Computed values

When the (1 0 0) face of tetragonal BiSnIn (I4mm, no. 107) (9.0 Å thick) is calculated with r2SCAN, the E_surf is 0.3 J m-2.
When a S_{Te} center in a sheet of tungsten(IV) telluride (1 out of 24) is calculated with r2SCAN, the substitution energy E_sub is -1.2 eV.
When tetragonal ZnCu₅Mg₄ (P4/mmm, no. 123) is calculated with r2SCAN, the DOS within ~0.2 eV of EF is 0.262 states/eV per atom.
When the (0 1 0) face of orthorhombic PdCrAs (Pnma, no. 62) (3.8 Å thick) is calculated with HSE06, the calculated energy band gap is 0.0 eV.
In the lab, AgInS2 (I-42d) shows a band gap of 1.9 eV (chalcopyrite). We ran DD-RSH-CAM on chalcopyrite silver indium disulfide (I4̄2d, no. 122) and found that its calculated widest band gap in the vicinity of the Fermi level is 1.857 eV and its calculated HOMO-LUMO energy gap ΔEHL is 1.857 eV.
When a sheet of Ta3Te2 (I4/mmm) (1 layer) is calculated with PET-OMAD-S (machine-learned potential) (remark: doubtful: it includes the strain energy of another functional's geometry), the ΔEf is -0.3 eV/atom.
We ran PET-OMat-S (machine-learned potential) on Nb4Ru5Co (C2/m) and found that its bulk modulus B0 is 234 GPa.
We ran MS1 on the (1 0 0) face of tetragonal SnCd₂SiP₄ (I4̄, no. 82) (8.6 Å thick) (remark: doubtful: it includes the strain energy of another functional's geometry) and found that its E_surf is 0.8 J m-2.
We ran TPSS on orthorhombic TaRb₃Se₂Po₂ (Fmm2, no. 42) (remark: doubtful: it includes the strain energy of another functional's geometry) and found that its ΔEf is -0.9 eV/atom.
When monoclinic CrCuGeS₄ (C2/m, no. 12) is calculated with PBE0, the calculated widest band gap in the vicinity of the Fermi level is 1.388 eV, the calculated HOMO-LUMO energy gap ΔEHL is 1.388 eV and the largest atomic spin magnetic moment is 2.936 μB.
We ran GAM on Sn substituting for Si in Fe5Si (P-3m1) (1 in 6) and found that its DOS within ~0.4 eV of EF is 0.688 states/eV per atom, its degree of spin polarisation around EF is -40.40 %, its cell spin magnetic moment is 72.43 μB and its largest atomic spin magnetic moment is 2.618 μB.
When the (1 0 0) face of monoclinic TiHfN₂ (C2/m, no. 12) (4.6 Å thick) is calculated with r2SCAN, the work function is 4.0 eV.
We ran PBEsol on trigonal MoTi₂HfN₄ (P3̄m1, no. 164) (remark: without LO-TO splitting) and found that its highest Γ-point phonon frequency is 567 1/cm.
We ran optB88-vdW on a Ba_{La} center in orthorhombic La₂Sr₂O₅ (Cmce, no. 64) (1 out of 8) (remark: doubtful: it includes the strain energy of another functional's geometry) and found that its substitution energy E_sub is 3.7 eV.
When tetragonal Nb₂CaSrO₆ (I4̄2m, no. 121) is calculated with r2SCAN, the cell length a is 5.607 Å and the cell parameter along the c axis is 8.095 Å.
We ran PET-OMAD-S (machine-learned potential) on Si substituting for P in In2PSb (P3m1) (1 in 9) and found that its substitution energy E_sub is 1.0 eV.
We ran HSE03 on orthorhombic Au₅Pt (Cmmm, no. 65) and found that its calculated energy band gap is 0.0 eV.
We ran r2SCAN on orthorhombic NiCr₂B₂ (Immm, no. 71) and found that its calculated energy band gap is 0.0 eV.
When the (0 1 0) face of monoclinic distrontium silicate (P2₁/m, no. 11) (14.2 Å thick) is calculated with r2SCAN, the ionisation energy is 5.8 eV.
When the (1 1 0) face of tetragonal Mg₂Ba₃ (P4/mmm, no. 123) (9.1 Å thick) is calculated with PBEsol, the DOS within ~0.2 eV of EF is 1.373 states/eV per atom.
When cubic BiNb₁₂Sb₃ (Fm3̄, no. 202) is calculated with MS2 (remark: doubtful: it includes the strain energy of another functional's geometry), the ΔEf is -0.3 eV/atom.
When the (112̄0) face of rhombohedral GaHgSbTe (R3m, no. 160) (11.1 Å thick) is calculated with PBEsol, the calculated energy band gap is 0.6 eV.
When a Br_{Te} center in A15 Nb₃Te (1 out of 16) is calculated with rMS-RPBEl, the DOS within ~0.4 eV of EF is 0.535 states/eV per atom.
We ran AM05 on a neutral Mg_{Zn} center (next to 1 S and 3 Te) in trigonal Zn₂MgS₂Te (P3m1, no. 156) (54-atom supercell, referenced to the pure elements) (remark: doubtful: it includes the strain energy of another functional's geometry) and found that its E_form is -0.7 eV.